Simulation summary

* bare W(100) slab, one impact of a neutral 15 eV He atom, normally incident, aimed 1.19 Å from a top-layer W atom and 1.11 Å from one 1.5 Å deep, substrate temperature 0 K, depths relative to the highest substrate atom, negative above it: r²SCAN molecular dynamics (remark: one trajectory, not a mean) projectile's kinetic energy 16.6 fs into the simulation 6.41 eV, projectile's kinetic energy 20.6 fs into the simulation 8.78 eV, projectile's kinetic energy 23.9 fs into the simulation 4.17 eV, projectile's kinetic energy 24.5 fs into the simulation 5.13 eV, projectile's kinetic energy 33 fs into the simulation 12.71 eV, projectile's kinetic energy 40.7 fs into the simulation 13.46 eV
* bare Pt(111) slab, one impact of a neutral 6.8 eV Xe atom, incidence angle 45° from the surface normal, impact parameters 1.61 and 0.84 Å to two top-layer Pt atoms, slab at 0 K, depth measured from the topmost host atom, positive inward: r²SCAN molecular dynamics (remark: one trajectory, not a mean) projectile's kinetic energy 135.5 fs into the simulation 4.15 eV, projectile's kinetic energy 186.9 fs into the simulation 4.61 eV, projectile's kinetic energy 236.4 fs into the simulation 4.74 eV, projectile's kinetic energy 310.3 fs into the simulation 4.72 eV, projectile's kinetic energy 359.8 fs into the simulation 4.67 eV